DFT results

crystal & case & functional & remark & segregation energy from a substitutional site in bulk Cu (negative if bound) [eV] \\
\hline
Mo at the Cu(111)/TaN(0001) coincidence interface with Ta-terminated WC-type TaN & substituting on the most open Cu site, one solute atom per 0.66 nm², matched at 4:3 surface cells, rotated by 30°, TaN strained by -0.6% and -0.6% & r2SCAN & not checked against measurements; an idealized interface, with no sites tried inside the TaN & -1.13 \\